Simulation summary

r²SCAN predicts that Rb4Nb9O16 in C2/m has a magnetic moment per atom of 0.0 μB/atom. r²SCAN gives Sr16Bi7PdPtSc7O48 in P-1 a bulk modulus B of 143 GPa. r²SCAN+rVV10 predicts that Na2Zn7Sn2As8 in P-4m2 has an enthalpy of formation of -0.3 eV per atom. r²SCAN gives HfZr7AgAl2Pb4N4 in Pm a mass density of 8.48 g/cm3, a cohesive energy of 5.48 eV per atom and a Fermi-level density of states of 0.30 per eV per atom. r²SCAN predicts that PbY6Ge2S14 in P3 has a bulk modulus B of 67 GPa. r²SCAN+rVV10 predicts that Y2BiO2 in I4/mmm has a mass density of 6.98 g/cm3, a decomposition energy ΔEd (compound minus competing phases) of -71 meV atom⁻¹, a cohesive energy of 6.38 eV per atom and a Fermi-level density of states of 0.12 per eV per atom. r²SCAN gives a (12-32)-oriented surface of Pb2AlNbO6 in Fm-3m a surface energy σ of 0.9 J m-2. r²SCAN+rVV10 predicts that tantalum monosulfide in R-3m has a magnetic moment per atom of 0.0 μB/atom. r²SCAN predicts that WMo2C2O2 in R-3m has a mass density of 9.28 g/cm3, a decomposition energy ΔEd (compound minus competing phases) of 39 meV atom⁻¹, a cohesive energy of 6.70 eV per atom and a Fermi-level density of states of 0.17 per eV per atom. r²SCAN predicts that Rb2Zr9Ru12Al5Sb2 in P-4m2 has an enthalpy of formation of -0.7 eV per atom. r²SCAN predicts that a (001)-oriented surface of CuAl in P2/m has a surface energy σ of 0.8 J m-2. GGA-PBEsol gives HfTa2C2 in R-3m an enthalpy of formation of -0.8 eV per atom. r²SCAN+rVV10 gives K3Na2In4I9 in Immm an enthalpy of formation of -1.1 eV per atom. r²SCAN gives HfIr3 in P63/mmc an enthalpy of formation of -0.8 eV per atom. r²SCAN gives CsPt8Si8 in I41/a a G of 57 GPa and an E of 148 GPa. derived from HSE06, and from the study of self-trapping (r²SCAN, with the carrier's self-interaction removed), with any spin-orbit correction predicts that AgInZrF8 in Cc has a calculated band gap (including any spin-orbit correction) minus the self-trapped hole level depth of 1.69 eV. the study of doping limits (r²SCAN+rVV10, against HSE06's band edges) gives In3W4Se11 in P321 an EF − EV at the p-type doping limit of -1.25 eV. r²SCAN gives BaMg3GeN4 in I4/m a magnetic moment per atom of 0.0 μB/atom. r²SCAN+U predicts that CaV3O4 in Pmma has a calculated band-gap energy of 2.1 eV. r²SCAN predicts that Co4SiP3 in Pm (remark: the magnetic order is undecided) has a largest local moment of 0.12 Bohr magnetons, a net magnetization of 0.05 T, a magnitude of the spin polarization at the Fermi level of 37 % and an energy change from FM to the most stable non-FM ordering of 1 meV per magnetic atom. RPBE gives a (0001)-oriented surface of Pt5Ag4B in P31m (slab: large) a C adsorption energy (RPBE) of 3.14 eV, a DFT-RPBE CH3 adsorption energy of 1.08 eV and a RPBE adsorption energy of C relative to that of CH3 of 2.06 eV. r²SCAN gives SmPd2Pb in Fm-3m an enthalpy of formation of -0.7 eV per atom. HSE gives BaHfGe2O7 in P21/c a calculated minimum direct energy gap of 5.82 eV. r²SCAN predicts that MgZr2N in R-3m has a Wulff shape elongation of 1, a flatness of the equilibrium crystal habit of 1.15, a ⟨γ⟩_Wulff of 1.45 J m-2, an E_f of a 5 nm nanoparticle of -0.759 eV per atom and a Wulff crystal sphericity of 0.92.